Simulation summary

According to DD-PBE0, V_O in amorphous In-Si-Zn-O (In:Si:Zn = 3:1:2 at. ratio) (Fermi level at the conduction band edge, relative to ½O2) (remark: a learned potential made the glass; not checked against measurements; some of its traps are shallow in r2SCAN, and may ionise in a larger cell) has a std. dev. of formation energy over sites, q = 0 of 0.72 eV.
At the HSE06 at r²SCAN's lattice level, the Ga_Hf-Si_Hf associate in hafnium zirconate (HfZrO4) (space group Pc) (polar orthorhombic phase, Hf and Zr in alternate (001) planes, charge -1, C1 symmetry, local vibrational mode: the 2nd highest of 3, mainly a stretch of O-Si) (remark: its lab check passed, but had no case like this) shows an ω_harm of 890 cm^-1.